| formula | case | functional | remark | stable charge with the Fermi level at the VBM of 4H-SiC [e] | stable charge with the Fermi level at the CBM of 4H-SiC [e] |
|---|---|---|---|---|---|
| C DB backed by three Si atoms near the interface of SiO2 with the polar faces of 4H-SiC, interface model 3 | distance from interface 2 0.9 Å, within 4H-SiC, (000-1) C-face in contact with SiO2 | TASK | one site in one model; shallow levels aren't counted | 0.00 | -1 |
| near-interface C dangling bond with three Si back-bonds at Al2O3/4H-SiC(0001) | distance from interface 2 1.1 Å, within 4H-SiC, (000-1) C-face in contact with Al2O3 | HISS | one site in one model; shallow levels aren't counted | 0.00 | -1 |